Computed values

We ran HSE06 on CuCd2AlSe4 (space group I-42m) and found that its theoretical least direct gap is 1.81 eV.

When orthorhombic BaCa₂C₂O₆F₂ (space group Cmcm, No. 63) is calculated with HSE06, the theoretical least direct gap is 6.85 eV and the theoretical band gap with spin-orbit coupling is 6.78 eV.